Within r²SCAN, the (010) surface of Ba3Pt2O7 [Cc] (ending in BaO over BaPt) is found to have a surface energy γ of 0.7 J/m^2.